Relaxed structures from a DFT study of HI adsorbed on Ru(0001) precovered with 6.9 CH3 per nm²

They can include metastable forms and reference structures, such as a clean host or a free molecule. Learned potentials proposed many of the starting structures, and made any amorphous part.

A slab (C7H22IRu64), relaxed in rev-vdW-DF2 with the first 32 atoms held:
94
Lattice="10.8425 0 0 -5.4212 9.3898 0 0 0 25" pbc="T T F"
Ru 0 1.565 6
Ru 2.711 1.565 6
Ru 5.421 1.565 6
Ru 8.132 1.565 6
Ru -1.355 3.912 6
Ru 1.355 3.912 6
Ru 4.066 3.912 6
Ru 6.777 3.912 6
Ru -2.711 6.26 6
Ru 0 6.26 6
Ru 2.711 6.26 6
Ru 5.421 6.26 6
Ru -4.066 8.607 6
Ru -1.355 8.607 6
Ru 1.355 8.607 6
Ru 4.066 8.607 6
Ru 1.355 0.783 8.138
Ru 4.066 0.783 8.138
Ru 6.777 0.783 8.138
Ru 9.487 0.783 8.138
Ru 0 3.13 8.138
Ru 2.711 3.13 8.138
Ru 5.421 3.13 8.138
Ru 8.132 3.13 8.138
Ru -1.355 5.477 8.138
Ru 1.355 5.477 8.138
Ru 4.066 5.477 8.138
Ru 6.777 5.477 8.138
Ru -2.711 7.825 8.138
Ru 0 7.825 8.138
Ru 2.711 7.825 8.138
Ru 5.421 7.825 8.138
Ru 0.007 1.568 10.244
Ru 5.425 1.568 10.245
Ru 0.009 6.259 10.242
Ru 5.424 6.26 10.243
Ru 2.716 1.554 10.268
Ru 8.136 1.56 10.257
Ru -1.355 3.905 10.268
Ru 1.361 3.912 10.283
Ru 4.07 3.912 10.28
Ru 6.786 3.903 10.271
Ru -2.707 6.256 10.259
Ru 2.714 6.252 10.267
Ru -4.052 8.603 10.27
Ru -1.359 8.606 10.267
Ru 1.369 8.596 10.266
Ru 4.064 8.597 10.264
Ru 1.322 0.796 12.328
Ru 4.105 0.796 12.324
Ru 6.754 0.794 12.317
Ru 9.517 0.793 12.313
Ru -0.011 3.099 12.329
Ru 5.432 3.1 12.329
Ru -1.325 5.493 12.317
Ru 1.329 5.5 12.345
Ru 4.098 5.499 12.338
Ru 6.753 5.492 12.324
Ru 0 7.796 12.321
Ru 5.42 7.798 12.324
Ru 2.714 3.141 12.366
Ru 8.136 3.158 12.375
Ru 2.714 7.85 12.386
Ru -2.707 7.857 12.38
C -0.028 1.509 14.046
C 5.464 1.507 14.047
C -0.024 6.258 14.037
C 5.454 6.258 14.037
H -0.038 7.312 14.425
H 5.457 7.31 14.427
H 0.854 1.008 14.513
H 4.577 1.005 14.502
H 6.366 0.998 14.469
H 9.907 0.999 14.458
H -0.056 2.549 14.459
H 5.485 2.546 14.461
C 8.135 3.322 14.533
H -0.931 5.764 14.466
H 0.854 5.774 14.525
H 4.573 5.768 14.513
H 6.359 5.768 14.474
C -2.709 8.036 14.536
C 2.711 7.996 14.545
H 7.244 3.842 14.914
H -1.821 3.851 14.914
H 1.814 8.503 14.928
H 3.592 8.529 14.931
H -3.603 8.553 14.915
H -1.825 8.569 14.917
H 8.14 2.305 14.955
H -2.701 7.021 14.966
H 2.726 6.978 14.964
I 2.713 3.583 15.071
H 2.738 2.143 15.941

A slab (C7H22IRu64), relaxed in rev-vdW-DF2 with the first 32 atoms held:
94
Lattice="10.8425 0 0 -5.4212 9.3898 0 0 0 25" pbc="T T F"
Ru 0 1.565 6
Ru 2.711 1.565 6
Ru 5.421 1.565 6
Ru 8.132 1.565 6
Ru -1.355 3.912 6
Ru 1.355 3.912 6
Ru 4.066 3.912 6
Ru 6.777 3.912 6
Ru -2.711 6.26 6
Ru 0 6.26 6
Ru 2.711 6.26 6
Ru 5.421 6.26 6
Ru -4.066 8.607 6
Ru -1.355 8.607 6
Ru 1.355 8.607 6
Ru 4.066 8.607 6
Ru 1.355 0.783 8.138
Ru 4.066 0.783 8.138
Ru 6.777 0.783 8.138
Ru 9.487 0.783 8.138
Ru 0 3.13 8.138
Ru 2.711 3.13 8.138
Ru 5.421 3.13 8.138
Ru 8.132 3.13 8.138
Ru -1.355 5.477 8.138
Ru 1.355 5.477 8.138
Ru 4.066 5.477 8.138
Ru 6.777 5.477 8.138
Ru -2.711 7.825 8.138
Ru 0 7.825 8.138
Ru 2.711 7.825 8.138
Ru 5.421 7.825 8.138
Ru 0.011 1.558 10.263
Ru 2.715 1.572 10.257
Ru 5.416 1.554 10.264
Ru 8.13 1.552 10.281
Ru -1.354 3.919 10.268
Ru 1.373 3.906 10.265
Ru 4.058 3.903 10.267
Ru 6.789 3.907 10.251
Ru -0.001 6.242 10.267
Ru -2.686 6.253 10.26
Ru 2.718 6.258 10.26
Ru 5.421 6.27 10.269
Ru -4.062 8.602 10.255
Ru -1.356 8.607 10.265
Ru 1.374 8.611 10.275
Ru 4.073 8.595 10.255
Ru 1.382 0.741 12.333
Ru 9.49 0.807 12.33
Ru -0.024 3.107 12.313
Ru 8.17 3.094 12.336
Ru 5.439 3.182 12.312
Ru 1.371 5.501 12.324
Ru 4.108 5.461 12.332
Ru 6.761 5.459 12.303
Ru -2.739 7.834 12.333
Ru 0.037 7.784 12.303
Ru 2.695 7.803 12.34
Ru 5.444 7.854 12.345
Ru 4.128 0.786 12.358
Ru 6.728 0.795 12.361
Ru 2.684 3.114 12.392
Ru -1.378 5.486 12.383
C 9.489 2.301 14.049
C 5.471 4.747 14.038
C 1.422 7.029 14.041
C -4.062 8.584 14.071
C 5.205 0.761 14.248
H 6.349 0.752 14.352
H 4.561 5.273 14.439
H 1.35 0.211 14.529
H 9.496 1.261 14.474
H -0.457 2.82 14.473
H 8.596 2.805 14.5
C 2.471 3.083 14.544
H 5.492 3.743 14.522
H 6.342 5.309 14.465
C -1.486 5.569 14.53
H 1.457 5.99 14.459
H 0.533 7.507 14.506
H 2.321 7.55 14.472
H -3.178 8.053 14.507
H 5.872 8.058 14.477
H 4.895 1.659 14.802
H -0.528 9.26 14.815
H 2.15 2.105 14.933
H 1.748 3.838 14.891
H -2.371 5.049 14.928
H -0.589 5.08 14.945
H -1.508 6.605 14.905
H 3.458 3.304 14.98
H 2.958 4.714 16.552
I 3.456 6.021 17.402

A slab (C7H22IRu64), relaxed in rev-vdW-DF2 with the first 32 atoms held:
94
Lattice="10.8425 0 0 -5.4212 9.3898 0 0 0 25" pbc="T T F"
Ru 0 1.565 6
Ru 2.711 1.565 6
Ru 5.421 1.565 6
Ru 8.132 1.565 6
Ru -1.355 3.912 6
Ru 1.355 3.912 6
Ru 4.066 3.912 6
Ru 6.777 3.912 6
Ru -2.711 6.26 6
Ru 0 6.26 6
Ru 2.711 6.26 6
Ru 5.421 6.26 6
Ru -4.066 8.607 6
Ru -1.355 8.607 6
Ru 1.355 8.607 6
Ru 4.066 8.607 6
Ru 1.355 0.783 8.138
Ru 4.066 0.783 8.138
Ru 6.777 0.783 8.138
Ru 9.487 0.783 8.138
Ru 0 3.13 8.138
Ru 2.711 3.13 8.138
Ru 5.421 3.13 8.138
Ru 8.132 3.13 8.138
Ru -1.355 5.477 8.138
Ru 1.355 5.477 8.138
Ru 4.066 5.477 8.138
Ru 6.777 5.477 8.138
Ru -2.711 7.825 8.138
Ru 0 7.825 8.138
Ru 2.711 7.825 8.138
Ru 5.421 7.825 8.138
Ru 6.782 3.909 10.244
Ru 0.01 1.559 10.269
Ru 2.704 1.569 10.263
Ru 5.433 1.56 10.26
Ru 8.129 1.561 10.269
Ru -1.353 3.917 10.269
Ru 1.361 3.896 10.267
Ru 4.05 3.898 10.277
Ru -2.7 6.252 10.259
Ru -0.011 6.251 10.267
Ru 2.72 6.255 10.255
Ru 5.426 6.281 10.277
Ru -4.072 8.611 10.263
Ru -1.338 8.597 10.258
Ru 1.357 8.621 10.267
Ru 4.083 8.611 10.267
Ru 4.049 0.769 12.309
Ru 9.491 0.773 12.334
Ru 0.01 3.131 12.334
Ru 5.442 3.143 12.312
Ru 8.087 3.155 12.328
Ru 1.361 5.511 12.3
Ru 4.089 5.465 12.303
Ru 6.775 5.453 12.312
Ru -2.708 7.846 12.309
Ru 0.048 7.797 12.327
Ru 2.684 7.804 12.3
Ru 1.414 0.749 12.372
Ru 6.77 0.785 12.39
Ru 2.728 3.166 12.381
Ru -1.361 5.481 12.39
Ru 5.399 7.792 12.38
C 6.663 3.978 14.04
C 1.469 6.977 14.04
C -2.658 9.359 14.044
H 3.7 0.468 14.417
H -2.621 8.299 14.418
C 6.699 0.696 14.545
H 5.759 3.471 14.46
H 7.546 3.466 14.488
C 2.975 3.586 14.48
H 6.653 5.015 14.46
C -1.317 5.583 14.545
H 1.482 5.943 14.463
C 5.158 7.365 14.479
H 0.586 7.484 14.492
H 2.368 7.487 14.463
H 1.935 0.448 14.613
I -0.522 1.867 14.686
H 3.514 4.521 14.729
H 4.615 6.433 14.728
H 5.813 0.149 14.901
H 7.59 0.174 14.924
H 3.54 2.756 14.936
H -0.412 5.084 14.922
H -1.301 6.624 14.903
H 6.159 7.287 14.934
H 6.672 1.692 15.003
H 1.985 3.65 14.957
H -2.186 5.094 15.003
H 4.611 8.193 14.958
H 9.032 2.61 15.567

A slab (C7H22IRu64), relaxed in rev-vdW-DF2 with the first 32 atoms held:
94
Lattice="10.8425 0 0 -5.4212 9.3898 0 0 0 25" pbc="T T F"
Ru 0 1.565 6
Ru 2.711 1.565 6
Ru 5.421 1.565 6
Ru 8.132 1.565 6
Ru -1.355 3.912 6
Ru 1.355 3.912 6
Ru 4.066 3.912 6
Ru 6.777 3.912 6
Ru -2.711 6.26 6
Ru 0 6.26 6
Ru 2.711 6.26 6
Ru 5.421 6.26 6
Ru -4.066 8.607 6
Ru -1.355 8.607 6
Ru 1.355 8.607 6
Ru 4.066 8.607 6
Ru 1.355 0.783 8.138
Ru 4.066 0.783 8.138
Ru 6.777 0.783 8.138
Ru 9.487 0.783 8.138
Ru 0 3.13 8.138
Ru 2.711 3.13 8.138
Ru 5.421 3.13 8.138
Ru 8.132 3.13 8.138
Ru -1.355 5.477 8.138
Ru 1.355 5.477 8.138
Ru 4.066 5.477 8.138
Ru 6.777 5.477 8.138
Ru -2.711 7.825 8.138
Ru 0 7.825 8.138
Ru 2.711 7.825 8.138
Ru 5.421 7.825 8.138
Ru 5.433 1.554 10.246
Ru 2.719 6.252 10.246
Ru 0.013 1.562 10.261
Ru 2.719 1.572 10.271
Ru 8.138 1.55 10.269
Ru -1.352 3.921 10.263
Ru 1.376 3.902 10.26
Ru 4.062 3.915 10.275
Ru 6.781 3.914 10.256
Ru -2.691 6.247 10.277
Ru -0.005 6.247 10.261
Ru 5.411 6.263 10.278
Ru -4.061 8.605 10.252
Ru -1.354 8.6 10.254
Ru 1.373 8.609 10.268
Ru 4.073 8.598 10.258
Ru 1.379 0.755 12.336
Ru 4.113 0.791 12.327
Ru 6.761 0.786 12.349
Ru 9.485 0.819 12.342
Ru -0.023 3.113 12.312
Ru 5.423 3.069 12.312
Ru 8.164 3.106 12.321
Ru 1.369 5.502 12.313
Ru 6.74 5.484 12.326
Ru -2.732 7.837 12.324
Ru 0.041 7.798 12.315
Ru 2.694 7.799 12.346
Ru 5.45 7.871 12.341
Ru 2.689 3.135 12.39
Ru -1.381 5.493 12.383
Ru 4.135 5.466 12.369
C -1.362 2.38 14.027
C 1.335 7.011 14.016
C 5.483 1.441 14.08
C -3.955 8.639 14.064
C 5.246 5.362 14.233
H 6.372 5.499 14.343
H 8.568 2.91 14.422
H -0.489 2.965 14.42
H 1.279 5.959 14.409
H 0.421 7.528 14.423
H 1.467 0.278 14.508
H 4.579 0.907 14.477
H 6.363 0.892 14.511
H 5.491 2.448 14.548
C 2.505 3.181 14.539
C -1.529 5.587 14.527
H 2.196 7.475 14.539
H -3.032 8.142 14.465
H 6.031 8.109 14.533
H 9.505 1.407 14.559
H 3.835 8.705 14.643
H 5.022 4.434 14.776
H 4.833 6.212 14.803
H 1.59 2.688 14.903
H 2.507 4.217 14.91
H -2.426 5.079 14.912
H -0.645 5.081 14.95
H -1.539 6.62 14.905
H 3.363 2.66 14.986
I 3.826 8.713 16.377
